Within HSE06, Zr5Ti4Ir4 (I4/m) (remark: doubtful: it includes the strain energy of another functional's geometry) is found to have a ΔHf of -0.8 eV atom⁻¹.